Simulation summary

[LDA] BaSrNi2S6 (P-6m2), 1 + 1 superlattice (remark: doubtful: the average over energy may be far from the value at the Fermi level itself, and can even change the other way): DOS near E_F (about ±0.4 eV) = 0.537 states/eV per atom
[GGA-PBEsol] TiVB2 (Amm2, #38), superlattice, 3/3 stacking: DOS near E_F (about ±0.4 eV) = 0.469 states/eV per atom